Calculations on Si: the Si(001) surface with 1 B, 2 P and 1 H added, structure 52a1a5 with PBEsol yield an energy relative to the initial configuration of -1.55 eV.